| compound | case | method | remark | result |
|---|---|---|---|---|
| amorphous In-Ga-Zn oxide (In:Ga:Zn = 2:1:3) | Zn atom (bonded to 5 O; 3.53 Å from the defect) at an O vacancy (charge 0; the missing O was bonded to 1 In, 1 Ga and 2 Zn; nearest metals Zn at 1.7 Å, In at 1.7 Å, Ga at 2.0 Å, Zn at 2.4 Å and Zn at 3.5 Å) | DFT (r2SCAN) | such values missed their lab check; a learned potential made the glass; it may ionize in a larger cell; includes a lasting rearrangement of the glass; the sign means little, as η is near 1 | C_Q (e²qQ/h) of ⁶⁷Zn -10.8 MHz; EFG asymmetry parameter η 0.98 |
| HfO2 (Pca2₁) doped with Ce at 18.8% of the cation sublattice | 0 GPa, one Hf26Ce6O64 quasirandom supercell, spatially uniform +P to −P switching, tetragonal pathway | DFT (PBEsol) | the same calculation in r2SCAN+rVV10 missed its lab check; real films switch at far lower fields | intrinsic coercive field from the maximum slope of the switching path, forward 9.6 MV/cm; backward-switching intrinsic Ec, from the steepest gradient of the energy–polarization path 8.6 MV/cm |